Simulation summary

When HF attack with Si–N bond breaking at the Si(OH)2-NH site of a Si(OH)2NH(SiH2NH)2 ring cluster representing silicon nitride in aqueous medium (3 further explicit waters, etchant at 1 mol/L, associative path) is calculated with ωB97M-V/SMD//B3LYP-D4 (remark: this method missed its lab check), the G_rel of the reactant complex (RC) at 25 °C, with the infinitely separated reactants set to zero is 27.0 kJ/mol, the Gibbs energy of activation Δ‡G for TS1 measured from the isolated reactants (formation of the Si-F bond, 25 °C) is 39.3 kJ/mol, the Gibbs energy of the addition intermediate at 25 °C measured from the isolated reactants is -9.3 kJ/mol, the relative free energy of TS2 at 25 °C (Si-N cleavage, separated reactants taken as zero) is -7.1 kJ/mol and the G(product complex) − G(separated reactants) at 25 °C is -43.5 kJ/mol.
We ran PBEsol on Ga diffusion within the Σ5 symmetric tilt grain boundary with (210) boundary plane and [001] tilt axis in fcc Al (remark: the same calculation in r2SCAN missed its lab check; may depend on the cell's width) and found that its Ga interstitial(cy) migration barrier along [1-20] is 0.67 eV.
We ran transition-state theory on HSE06-D3(BJ)//r2SCAN+rVV10 on dicarbonyl(methylcyclopentadienyl)(nitrosyl)molybdenum adsorbed on a full inhibitor layer of aniline (bound by aniline + OH* → C6H6N* + H2O; 4.5 per nm²) on amorphous Al2O3 with 7.2 OH per nm² (1.11 nm² cell, gas at 10 Pa) (remark: not checked against measurements; one patch of a glass that a learned potential made; the slab has a lower form; with estimated vibrations) and found that its log10(equilibrium coverage) of the molecularly adsorbed species at 250 °C, as a fraction of sites and with reactions neglected is -8.7.
When the reaction PH2* + H* → PH* + H2(g) (elimination from an adsorbed fragment; the group's H leaves with the other site's H) at two neighbouring rebonded atoms at a step's foot (Si-PH2 and Si-H) on otherwise H-covered Si(001)-2×1 with rebonded SB steps (4.73 nm² cell) is calculated with r2SCAN+rVV10 (remark: not checked against measurements; the path's product lies well above the lowest), the reaction energy to the separated products is 2.36 eV, the energy of reaction to the adsorbed products (desorption not included) is 2.34 eV and the E_des (product) is 0.02 eV.
We ran r2SCAN+rVV10 on the reaction HfCp2Me2 → Hf(C5H5)2Me* + Me* (HfCp2Me2 = bis(cyclopentadienyl)dimethylhafnium) at a full inhibitor layer of bis(dimethylamino)dimethylsilane (bound by SiMe2(NMe2)2 → SiC4H12N* + C2H6N*; 1.3 per nm²) on W(110) (clean surface) (1.48 nm² cell) (remark: an unconfirmed saddle; the inhibitors move aside, over an unknown barrier) and found that its TS bond length of the reacting Hf–C pair is 2.97 Å and its TS bond length of the reacting C–W pair is 2.67 Å.
When the gas-phase ion-pair formation e⁻ + FeF3 → FeF2⁺ + F⁻ + e⁻ is calculated with B2GP-PLYP-D3(BJ)//ωB97X-D3(BJ) (remark: not checked against measurements), the thermochemical threshold at 0 K is 10.98 eV.
We ran scalar-relativistic PBE0 on the isolated neutral Ar–Rb diatomic system (lowest electronic state found, relative to the separate atoms) (remark: not checked against measurements) and found that its energy relative to the separated atoms at R = 3 Å is 0.207 eV, its energy relative to the separated atoms at R = 3.25 Å is 0.106 eV and its energy relative to the separated atoms at R = 3.5 Å is 0.059 eV.
We ran r2SCAN+rVV10 on polar orthorhombic (Pca21) ZrO2 with Mg on 3.12% of the cation sites and compensating vacancies on 1.56% of the O sites ((001) film at +1% biaxial strain, one quasi-random Zr31MgO63 cell, single domain, axis 1 the long one and 3 along the polarization as counted from fluorite) (remark: not checked against measurements) and found that its elastic modulus C11 is 307 GPa, its elastic modulus C22 is 364 GPa, its elastic modulus C33 is 358 GPa, its elastic modulus C23 is 114 GPa, its elastic modulus C13 is 89 GPa and its elastic modulus C12 is 107 GPa.
When the fourth transition state in the aqueous cleavage of the Si-N bond of Si(NH2)2F-NHSiH3 (a cluster model of silicon nitride) by water (helped by ethylenediamine) (3 further explicit waters, etchant at 1 mol/L, associative path; at this point: Si-N breaks) is calculated with ωB97M-V/SMD//B3LYP-D4, the WBI(Si–N_leaving) is 0.19, the central Si atomic charge (IAO) is 1.84 e and the charge of the departing N atom in the intrinsic atomic orbital basis is -0.99 e.
When an O atom (bonded to 1 In, 1 Ga and 2 Zn; 3.96 Å from the defect) at interstitial H (charge +1; as a hydroxyl; nearest metals Ga at 2.3 Å, In at 2.5 Å, Ga at 2.5 Å, Zn at 2.6 Å and Ga at 2.7 Å) in amorphous InGaZnO4 (cooled at 270 K/ps) is calculated with HSE06 on r2SCAN geometries (remark: such values missed their lab check; a learned potential made the glass), the NQCC C_Q for ¹⁷O is 1.66 MHz.
We ran LAK on r2SCAN geometries on an O atom (bonded to 2 In and 1 Ga; 3.73 Å from the defect) at an O vacancy (charge +2; the missing O was bonded to 1 In and 2 Ga; nearest metals Ga at 2.0 Å, Ga at 2.1 Å, In at 2.2 Å, Ga at 3.2 Å and In at 3.2 Å) in amorphous indium-gallium oxide (3:1 In:Ga) (remark: such values missed their lab check; a learned potential made the glass) and found that its NQCC C_Q for ¹⁷O is 4.13 MHz.
When the surface reaction CH2C* → CHC* + H* on the Si-terminated PtSi(011) surface (axes b < a < c) is calculated with r2SCAN+rVV10//rev-vdW-DF2 (remark: not checked against measurements; the surface itself rearranges), the reaction energy E_rxn, non-interacting separate adsorbates is -0.32 eV.
We ran BEEF-vdW on rescaled rev-vdW-DF2 geometries on P substituted for one Ta atom 3.3 Å beneath the N-terminated (10-11) surface of ε-TaN (remark: the same calculation in rev-vdW-DF2 missed its lab check on pure metals) and found that its substitution energy E_sub with PH3 gas minus 3/2 H2 as the P reservoir and solid Ta as the Ta reservoir is 3.90 eV.
When TaBr3 on Al-terminated Al3Ta(110) is calculated with optB88-vdW//rev-vdW-DF2 (remark: the same calculation in rev-vdW-DF2 missed its lab check on binding energies), the Gibbs adsorption energy within the harmonic approximation at 200 °C and 10 Pa is -2.69 eV, the Gibbs adsorption energy within the harmonic approximation at 300 °C and 10 Pa is -2.39 eV and the Gibbs adsorption energy within the harmonic approximation at 400 °C and 10 Pa is -2.10 eV.
When MoCl5 adsorbed on a full inhibitor layer of aniline (bound by aniline + OH* → C6H6N* + H2O; 2.7 per nm²), less one molecule per cell, on a-TiO2 slab with 4.1 surface OH per nm² (1.46 nm² cell) is calculated with rev-vdW-DF2//r2SCAN+rVV10 (remark: not checked against measurements; one patch of a glass that a learned potential made), the molecular adsorption energy, E(surface + molecule) − E(surface) − E(molecule) is -1.55 eV.
We ran r2SCAN+rVV10 on an adatom of W on free-standing monolayer WS2 (2H) under 2% biaxial compression and found that its favored charge state with the Fermi energy at the gap centre is 0.00 e.
We ran BEEF-vdW on rescaled rev-vdW-DF2 geometries on Al/Ni-terminated NiAl(110) with one Ni atom 2.1 Å below the surface replaced by I (remark: the same calculation in rev-vdW-DF2 missed its lab check on pure metals; metastable, as a structure with a displaced host atom lies over 1 eV lower) and found that its E_sub (I from HI(g) − ½ H2(g), Ni to FM bulk Ni) is 5.13 eV and its energy change on moving the impurity to this site from an equivalent site 4.2 Å below the surface is -1.10 eV.
We ran rev-vdW-DF2 on dmap adsorbed on Si-terminated NiSi2(111) (dmap: 1-dimethylamino-2-propoxide) and found that its q_Bader(ads) is -0.79 e, its adsorption-induced work function change at a coverage of one adsorbate per 1.15 nm² is -1.16 eV and its highest-frequency harmonic mode of the adsorbate is 3042 cm⁻¹.
When aqueous Si(CH(CH3)2)(OH)2-OSiH3 (before any attack on the bond shown by the dash) is calculated with ωB97M-V/SMD//B3LYP-D4, the WBI(Si–O_leaving) is 0.71, the central Si atomic charge (IAO) is 1.84 e, the charge of the departing O atom in the intrinsic atomic orbital basis is -1.02 e, the HOMO energy level (E_HOMO) is -10.158 eV and the lowest virtual orbital energy ε_L (possibly a diffuse state) is 0.814 eV.
We ran r²SCAN on an O atom (bonded to 4 Ga; to 2 Ga without the defect; 3.82 Å from the defect) at interstitial H (charge -1; as H on metal; nearest metals Ga at 1.6 Å, Ga at 1.9 Å, Ga at 2.6 Å, Zn at 2.7 Å and Zn at 3.2 Å) in amorphous gallium-zinc oxide (2:1 Ga:Zn) (remark: such values missed their lab check; a learned potential made the glass; usually not the lowest form at this charge) and found that its NQCC C_Q for ¹⁷O is 3.32 MHz and its electric field gradient asymmetry parameter is 0.59.
When Rh(cyclo[C(CH2)CHCHCHCH])(chd) adsorbed on Rh(211) (chd: 1,3-cyclohexadiene) is calculated with rev-vdW-DF2 (remark: this method missed its lab check; a bond is so stretched that an adsorbate may be little more than its pieces), the formation energy E_f with respect to solid rhodium and gaseous CH4 and H2 is 8.88 eV.
We ran r²SCAN on In-doped 3C-SiC (F-43m, 4.5×10²⁰ cm⁻³, 0.926% of C sites substituted) (periodic array of neutral dopants, at the undoped r2SCAN lattice, no spin-orbit coupling) (remark: not checked against measurements; one dopant per cell can't show mixed charge states) and found that its number of mobile carriers per dopant in the bands of the host is 0.00.
When an O atom (bonded to 3 Ga at 1.87 to 1.96 Å) in amorphous gallium-zinc oxide (5:1 Ga:Zn) (defect-free, quenched sample 1) is calculated with r2SCAN with semicore states (remark: such values missed their lab check; a learned potential made the glass), the NQCC C_Q for ¹⁷O is 5.44 MHz.
We ran r²SCAN on F doping on the O site in an amorphous Al2O3 capacitor stack with W(110) electrodes on both sides (1.9 Å from the electrode's outer plane at interface 1, at a site bonded to 1 Al + 3 W, 8.8×10¹³ per cm²) (remark: one site in one model; unstable Bader basins) and found that its Bader electrons gained by the electrode from the defect is 0.38 and its Bader effective charge of the F atom (negative = electrons gained) is -0.88 e.
We ran r2SCAN-D4/SMD//B3LYP-D4 with no outer waters on the aqueous-phase conversion of [Al(H2O)6]³⁺ to [AlCl(H2O)5]²⁺ by coordination of Cl⁻ and loss of H2O (remark: the same calculation in ωB97M-V/SMD missed its lab check; the method's mean absolute error on like measurements is 8.8 log units) and found that its decadic logarithm of the complexation constant at 25 °C is 7.1.
We ran HSE06+rVV10 on r2SCAN+rVV10 geometries on single Nb atom on freestanding pristine monolayer 1H-WS2 (remark: the same calculation in r2SCAN+rVV10 missed its lab check; a lower state that displaces an atom of the sheet isn't counted) and found that its E_sheet + E_free atom − E_sheet+atom at the most stable site is 2.10 eV.
We ran PBEsol ΔSCF on r2SCAN+rVV10 geometries on an O atom (in C13H17HfO; bonded to C and Hf, and to Hf of the surface) of the adsorbed product of the step O-H* + Hf(MeCp)2Me(OMe) → O-Hf(MeCp)2(OMe)* + CH4 on hydroxylated m-HfO2(-111) with terminal and bridging OH coverages of 2.3 and 2.3 nm⁻² (coverage 0.76 per nm²) (remark: its lab check passed, but had no case like this; the product may have lower forms) and found that its O 1s core-electron binding energy (CEBE) from the adsorbate-free substrate's vacuum level on a scale anchored to one measured line is 536.97 eV and its XPS chemical shift of O 1s from the substrate component is 1.62 eV.
When wz-GaN with a cation-site Nd concentration of 8.33% (stress-free, one quasi-random Ga44Nd4N48 cell, uniform polarization reversal through the layered hexagonal structure) is calculated with LDA (remark: not checked against measurements), the polarisation switching barrier is 420.7 meV per formula unit, the relative energy of the reversed state (initial state = 0, dopants not redistributed) is 0.8 meV per formula unit and the P_sp (half the switching charge along c) is 128.9 μC/cm².
When substitutional Ni on the Al site (NiAl) in wurtzite AlN (space group P63mc) is calculated with r²SCAN, the local magnetic moment on the Ni atom in charge state +1, within its PAW sphere is 1.30 μ_B, the local magnetic moment on the Ni atom in charge state 0, within its PAW sphere is 1.79 μ_B, the local magnetic moment on the Ni atom in charge state -1, within its PAW sphere is 1.56 μ_B and the local magnetic moment on the Ni atom in charge state -2, within its PAW sphere is 0.94 μ_B.
We ran harmonic transition-state theory on r2SCAN+rVV10//rev-vdW-DF2 on the reaction AlCpI* → AlI* + (Cp)* on Al/Co-terminated CoAl(110) (remark: the same calculation in rev-vdW-DF2 missed its lab check on barriers; the energy of spin polarization is rev-vdW-DF2's; the program warned about an electronic state; the slab's lower magnetic state isn't used) and found that its log10 of the forward rate constant in s⁻¹ at 200 °C is 6.5, its log10 of the forward rate constant in s⁻¹ at 300 °C is 7.7, its log10 of the forward rate constant in s⁻¹ at 400 °C is 8.5 and its log10 of the reverse rate constant in s⁻¹ at 300 °C, per site at unit coverages is 9.6.
We ran r2SCAN+rVV10 on w-Zn0.67Mg0.33O with 2.08% Hf and 2.08% compensating vacancies on the cation sublattice (stress-free, one quasi-random Zn30Mg16HfO48 cell) and found that its mean in-plane Born effective charge of O (plane normal to c) is -1.97 e and its mean c-axis Born effective charge of O is -2.05 e.
When an O atom (bonded to 2 In and 2 Zn; 3.09 Å from the defect) at an O vacancy (charge 0; the missing O was bonded to 2 In and 2 Zn; nearest metals Zn at 2.1 Å, In at 2.3 Å, Zn at 2.3 Å, In at 2.5 Å and Zn at 2.9 Å) in amorphous 5:1:6 indium-gallium-zinc oxide is calculated with r²SCAN (remark: not checked against measurements; a learned potential made the glass; it may ionize in a larger cell; with the core hole its sign may differ), the ΔE_B(O 1s, initial state) with respect to the pristine-film O average is 0.32 eV and the initial-state oxygen 1s core-electron binding energy minus that of the same atom without the defect is 0.25 eV.